Computed values

Calculations on an O vacancy near the interface of nitrided SiO2 on the polar faces of 4H-SiC (2.0 Å into the amorphous SiO2 from interface 1, the Si face, (0001), of 4H-SiC against nitrided SiO2, at a site bonded to 2 Si) with HSE (remark: one site in one model; the carrier is trapped on other atoms nearby; its rebonding leaves an atom further out short of a bond; this method missed its lab check) yield an ε(+2/+1) − E_VBM, 4H-SiC of 1.34 eV, an EC − E(+2/+1) for 4H-SiC of 1.80 eV, a (+2/+1) charge transition level above the a-SiO₂ VBM of 3.88 eV, a CTL (+2/+1) depth below the a-SiO₂ CBM of 3.59 eV, an ε(+1/0) − E_VBM, 4H-SiC of 2.23 eV and an EC − E(+1/0) for 4H-SiC of 0.90 eV.